{"compound": "Be + Ta system (two neutral atoms in free space)", "system": "energies in the center-of-mass system, collision at zero impact parameter, lowest state found", "method": "scalar-relativistic CCSD(T)", "remark": "not checked against measurements", "distance of closest approach at 300 eV [angstrom]": 0.576, "distance of closest approach at 1000 eV [angstrom]": 0.3844, "distance of closest approach at 3000 eV [angstrom]": 0.246}
{"compound": "H + Al system (two neutral atoms in free space)", "system": "energies in the center-of-mass system, collision at zero impact parameter, lowest state found", "method": "scalar-relativistic Hartree-Fock", "remark": "not checked against measurements", "distance of closest approach at 1000 eV [angstrom]": 0.1049}
{"compound": "an isolated pair of neutral Se and Re atoms", "system": "lowest electronic state found, head-on collision, by centre-of-mass energy", "method": "scalar-relativistic r2SCAN", "remark": "not checked against measurements", "distance of closest approach at 1000 eV [angstrom]": 0.676, "distance of closest approach at 3000 eV [angstrom]": 0.501}
{"compound": "Ca + Ta system (two neutral atoms in free space)", "system": "energies in the center-of-mass system, collision at zero impact parameter, lowest state found", "method": "scalar-relativistic LDA", "remark": "not checked against measurements; lacks spin-orbit coupling, which matters here", "distance of closest approach at 1 eV [angstrom]": 1.909, "distance of closest approach at 3 eV [angstrom]": 1.767, "distance of closest approach at 10 eV [angstrom]": 1.568, "distance of closest approach at 30 eV [angstrom]": 1.341, "distance of closest approach at 100 eV [angstrom]": 1.069}
{"compound": "Fe + Ge system (two neutral atoms in free space)", "system": "energies in the center-of-mass system, collision at zero impact parameter, lowest state found", "method": "scalar-relativistic PBE0", "remark": "not checked against measurements", "distance of closest approach at 1000 eV [angstrom]": 0.541, "distance of closest approach at 3000 eV [angstrom]": 0.3836}
{"compound": "H + Pd system (two neutral atoms in free space)", "system": "energies in the center-of-mass system, collision at zero impact parameter, lowest state found", "method": "scalar-relativistic Hartree-Fock", "remark": "not checked against measurements", "distance of closest approach at 1 eV [angstrom]": 1.144, "distance of closest approach at 3 eV [angstrom]": 1.050, "distance of closest approach at 10 eV [angstrom]": 0.885, "distance of closest approach at 30 eV [angstrom]": 0.704, "distance of closest approach at 100 eV [angstrom]": 0.508, "distance of closest approach at 300 eV [angstrom]": 0.3451}
{"compound": "Se + Cd system (two neutral atoms in free space)", "system": "energies in the center-of-mass system, collision at zero impact parameter, lowest state found", "method": "scalar-relativistic Hartree-Fock", "remark": "not checked against measurements", "distance of closest approach at 1 eV [angstrom]": 2.118, "distance of closest approach at 3 eV [angstrom]": 1.936, "distance of closest approach at 10 eV [angstrom]": 1.673, "distance of closest approach at 30 eV [angstrom]": 1.413, "distance of closest approach at 100 eV [angstrom]": 1.132, "distance of closest approach at 300 eV [angstrom]": 0.901}
{"compound": "an isolated pair of neutral Zr and La atoms", "system": "lowest electronic state found, head-on collision, by centre-of-mass energy", "method": "scalar-relativistic CCSD(T)", "remark": "not checked against measurements", "distance of closest approach at 1000 eV [angstrom]": 0.708, "distance of closest approach at 3000 eV [angstrom]": 0.508}
{"compound": "Br + Ta system (two neutral atoms in free space)", "system": "energies in the center-of-mass system, collision at zero impact parameter, lowest state found", "method": "scalar-relativistic PBE0", "remark": "not checked against measurements", "distance of closest approach at 300 eV [angstrom]": 0.915, "distance of closest approach at 1000 eV [angstrom]": 0.676, "distance of closest approach at 3000 eV [angstrom]": 0.501}
{"compound": "As + Xe system (two neutral atoms in free space)", "system": "energies in the center-of-mass system, collision at zero impact parameter, lowest state found", "method": "scalar-relativistic LDA", "remark": "not checked against measurements", "distance of closest approach at 1 eV [angstrom]": 2.406, "distance of closest approach at 3 eV [angstrom]": 2.090, "distance of closest approach at 10 eV [angstrom]": 1.791, "distance of closest approach at 30 eV [angstrom]": 1.509, "distance of closest approach at 100 eV [angstrom]": 1.188, "distance of closest approach at 300 eV [angstrom]": 0.919}
{"compound": "Mo + Te system (two neutral atoms in free space)", "system": "energies in the center-of-mass system, collision at zero impact parameter, lowest state found", "method": "scalar-relativistic CCSD(T)", "remark": "not checked against measurements", "distance of closest approach at 1000 eV [angstrom]": 0.708, "distance of closest approach at 3000 eV [angstrom]": 0.507}
{"compound": "Nb + Te system (two neutral atoms in free space)", "system": "energies in the center-of-mass system, collision at zero impact parameter, lowest state found", "method": "scalar-relativistic Hartree-Fock", "remark": "not checked against measurements", "distance of closest approach at 1000 eV [angstrom]": 0.707, "distance of closest approach at 3000 eV [angstrom]": 0.504}